Calculated properties

Task: estimate the GAM result for the (100) face of CdZn2Te3 (Cmc21) (19.7 Å thick film).
Answer: valence band maximum below the vacuum level 5.17 eV